Calculated properties

Rb2NiSb2 (space group Cmcm, #63) was studied in r²SCAN, where its net spin moment equals 0.0 μ_B/atom. RbCuHgS2 (space group Cccm) was studied in r²SCAN+rVV10, where its mean atomic volume equals 23 Å3/atom. Within r²SCAN, TiBeP (space group P4/nmm, #129) is found to have a computed E_gap of 0.0 eV. Within r²SCAN, SrScO(BO3) (space group Pnma, #62) is found to have a net spin moment of 0.0 μ_B/atom.